1. AgAu (space group P-3m1), neutral Au_Ag center, Au-rich case, periodic cell with 36 atoms: r²SCAN+D4 (remark: doubtful: it includes the strain energy of another functional's geometry) ΔEf -0.16 eV
2. CdV2Br6 (space group C2/m): LDA (remark: not the ground state) average electron effective mass 0.41 m_0
3. Ag4Pd5Pt (space group P4/mmm), neutral O_i center, 40-site supercell, all Δμ = 0 relative to the elemental phases: PBEsol ΔEf 1.34 eV
4. SnHfS3Se (space group P-1), As_S center (site 1 of 3), substitution level 1/12: BEEF-vdW M_tot per cell 0.919 μB, maximum spin magnetic moment on a single atom 0.220 μB
5. NiCu2Mn (space group P4/mmm): BEEF-vdW calculated band-gap energy 0.00 eV
6. Nb15ReRh16 (space group I4/mmm): optB88-vdW density of states N(E) averaged over approximately EF ± 0.4 eV 0.809 states/eV per atom
7. Sc3SiC (space group Pm-3m), Ge_Si center, substitution level 1/7: r2SCAN density of states N(E) averaged over approximately EF ± 0.4 eV 0.425 states/eV per atom
8. RuCaP, (100) surface slab, film thickness ~12 Å, plane indexed on the ordered lattice, Sr replacing the outermost Ca atoms: PBEsol average nearest-neighbor distance ⟨dNN⟩ 2.530 angstrom, thickness between the outermost atoms 11.06 angstrom, substituent–host NN distance in the slab 3.003 angstrom
9. Y4FeGa12 (space group Im-3m), neutral Ga vacancy (5-fold site), 34-atom cell, from the pure elements: HSE06 (remark: doubtful: it includes the strain energy of another functional's geometry) ΔEf 1.41 eV
10. keatite (SiO2) (space group P43212), Ga_Si center (site 1 of 2), substitution level 1/12: PBEsol+D3(BJ) M_tot per cell 1 μB, maximum spin magnetic moment on a single atom 0.097 μB
11. Nb2TiZr3Sb2 (space group I4mm): PBEsol polycrystalline longitudinal sound velocity 5.227 km/s, polycrystalline shear wave velocity 2.830 km/s, ΘD (elastic) 347.9 K
12. Ni3TiGe2 (space group P63/mmc), Sn_Ge center, substitution level 1/12: HSE06 (remark: doubtful: it includes the strain energy of another functional's geometry) substitutional energy 0.63 eV